Crystal & System & Functional & Remark & Result \\
\hline
bare Ru(0001) & reaction MoO2Cl2 → MoOCl2* + O* at a full inhibitor layer of ethanol (bound by EtOH → C2H5O* + ½ H2; 5.7 per nm²), less one molecule per cell,, 1.57 nm² cell, gas at 10 Pa & transition-state theory on optB88-vdW//r2SCAN+rVV10 & not checked against measurements; from a constrained structure, not a true saddle; its electronic state is in doubt; the adsorbed precursor is ionized, so this holds only at about one per cell; the inhibitors move aside, over an unknown barrier; the rate leaves out the wait in a deeper state, so may be far too fast; the top may be a constrained point on the way into the layer; with estimated vibrations & log10(net TOF / s⁻¹) at 250 °C, without competing reactions 4.2; log10(net TOF / s⁻¹) at 400 °C, without competing reactions 3.7; log10(net TOF / s⁻¹) at 550 °C, without competing reactions 0.9 \\
non-crystalline SiO$_2$ with 4.1 surface OH groups per square nanometer & reaction O-H* + Ru(EtCp)2 → O-Ru(EtCp)* + EtCpH (Ru(EtCp)2 = bis(ethylcyclopentadienyl)ruthenium) at a full inhibitor layer of tris(dimethylamino)(methyl)silane (bound by SiMe(NMe2)3 + H* → SiC5H15N2* + C2H7N; 1.4 per nm²), less one molecule per cell,, 1.45 nm² cell, gas at 10 Pa & transition-state theory on r2SCAN+rVV10 & not checked against measurements; one patch of a glass that a learned potential made; the product can fall back, so it assumes a further step that takes 1 s; the slab has a lower form; with estimated vibrations & log10(net TOF / s⁻¹) at 150 °C, without competing reactions -12.3; log10(net TOF / s⁻¹) at 250 °C, without competing reactions -11.5; log10(net TOF / s⁻¹) at 350 °C, without competing reactions -11.5 \\
bare TiN(100) slab & reaction RuCp2 → C10H9Ru* + H* (by C-H scission, with the H going to the surface's N; RuCp2 = bis(cyclopentadienyl)ruthenium) at a full inhibitor layer of butanal (bound by butanal → C4H7O* + ½ H2; 5.6 per nm²), 1.78 nm² cell, gas at 10 Pa & transition-state theory on optB88-vdW//r2SCAN+rVV10 & not checked against measurements; a spectator ligand has slipped on or left its metal; an unconfirmed saddle; the inhibitors move aside, over an unknown barrier; the product can fall back, so it assumes a further step that takes 1 s; with estimated vibrations & log10(net TOF / s⁻¹) at 150 °C, without competing reactions -43.9; log10(net TOF / s⁻¹) at 250 °C, without competing reactions -37.9; log10(net TOF / s⁻¹) at 350 °C, without competing reactions -33.7 \\
amorphous Si$_3$N$_4$ film surface with NH$_2$ and NH site densities of 4.3 and 4.3 nm⁻², respectively & reaction [C11H19O2]* + HfCp(NMe2)3 → NMe2* + [C11H19O2]Hf(C5H5)(NMe2)2 (HfCp(NMe2)3 = (cyclopentadienyl)tris(dimethylamido)hafnium) at a full inhibitor layer of 2,2,6,6-tetramethyl-3,5-heptanedione (enol) (bound by Hthd + NH2* → C11H19O2* + NH3; 1.7 per nm²), less one molecule per cell,, 1.16 nm² cell, gas at 10 Pa & transition-state theory on rev-vdW-DF2//r2SCAN+rVV10 & not checked against measurements; from a constrained structure, not a true saddle; its edge-sharing tetrahedra may be unusually reactive; one patch of a glass that a learned potential made; the final products' energy is unknown; the reference layer relaxed to a lower form; the slab has a lower form; with estimated vibrations & log10(net TOF / s⁻¹) at 150 °C, without competing reactions -59.2; log10(net TOF / s⁻¹) at 250 °C, without competing reactions -48.8; log10(net TOF / s⁻¹) at 350 °C, without competing reactions -41.7 \\
W (110), bare & reaction Hf(NMe2)4 → C8H23HfN4* + H* (by C-H scission; Hf(NMe2)4 = tetrakis(dimethylamido)hafnium) at a full inhibitor layer of methoxytrimethylsilane (bound by SiMe3(OMe) → SiC4H11O* + ½ H2; 2.7 per nm²), 1.48 nm² cell, gas at 10 Pa & transition-state theory on r2SCAN+rVV10 & not checked against measurements; an unconfirmed saddle; assumes that the H is carried off; with estimated vibrations & log10(net TOF / s⁻¹) at 150 °C, without competing reactions -11.6; log10(net TOF / s⁻¹) at 250 °C, without competing reactions -10.7; log10(net TOF / s⁻¹) at 350 °C, without competing reactions -10.1 \\
non-crystalline HfO$_2$ with 6.7 surface OH groups per square nanometer & reaction O-H* + Ru(tmm)(CO)3 → O-Ru(CO)3(tmm·H)* (Ru(tmm)(CO)3 = tricarbonyl(trimethylenemethane)ruthenium) at a full inhibitor layer of bis(dimethylamino)dimethylsilane (bound by SiMe2(NMe2)2 + H* → SiC4H12N* + C2H7N; 1.7 per nm²), less one molecule per cell,, 1.19 nm² cell, gas at 10 Pa & transition-state theory on rev-vdW-DF2//r2SCAN+rVV10 & not checked against measurements; one patch of a glass that a learned potential made; the product can fall back, so it assumes a further step that takes 1 s; with estimated vibrations & log10(net TOF / s⁻¹) at 150 °C, without competing reactions -12.8; log10(net TOF / s⁻¹) at 250 °C, without competing reactions -13.1; log10(net TOF / s⁻¹) at 350 °C, without competing reactions -13.3 \\
amorphous Al2O3 with 7.2 OH per nm² & reaction C6H5FN* + H* → FC6H4NH2 at a full inhibitor layer of FC6H4NH2 (bound by FC6H4NH2 + OH* → C6H5NF* + H2O; 3.6 per nm²), 1.11 nm² cell & transition-state theory on rev-vdW-DF2//r2SCAN+rVV10 & r2SCAN+rVV10 missed its lab check on layers' densities and losses; one patch of a glass that a learned potential made; the loss may only thin the layer; the slab has a lower form & log10(net TOF / s⁻¹) at 150 °C, without competing reactions 4.2; log10(net TOF / s⁻¹) at 250 °C, without competing reactions 6.0; log10(net TOF / s⁻¹) at 350 °C, without competing reactions 7.1; log10(net TOF / s⁻¹) at 450 °C, without competing reactions 7.9 \\
bare Cu(111) & reaction [C5H7O2]* + Ta(NMe2)5 → NMe2* + [C5H7O2]Ta(NMe2)4* (Ta(NMe2)5 = pentakis(dimethylamido)tantalum) at a full inhibitor layer of acetylacetone (enol) (bound by Hacac → C5H7O2* + ½ H2; 2.7 per nm²), 1.48 nm² cell, gas at 10 Pa & transition-state theory on optB88-vdW//r2SCAN+rVV10 & not checked against measurements; a product has no bond to the surface, and might desorb; from a constrained structure, not a true saddle; with estimated vibrations & log10(net TOF / s⁻¹) at 150 °C, without competing reactions -8.7; log10(net TOF / s⁻¹) at 250 °C, without competing reactions -7.4; log10(net TOF / s⁻¹) at 350 °C, without competing reactions -6.4 \\